Ba₂PtO₃ in Immm by r2SCAN + SOC (remark: The undoped crystal's own electrons and holes change the coefficient by 10 μV/K or more up to 10¹⁸ per cm³ at 300 K, up to 10²⁰ at 600 K and up to 10²⁰ at 900 K, and the second set's often at heavier doping and lower temperature too. Those values, of which some even have their sign reversed, hang on the gap, and on giving electrons and holes the same relaxation time. r2SCAN usually makes a gap too narrow. HSE06 gives these bands a gap of 1.71 eV) => undoped carriers of each sign (300 K) 4.7e+16 per cm³, undoped carriers of each sign (600 K) 6.1e+18 per cm³, undoped carriers of each sign (900 K) 3.9e+19 per cm³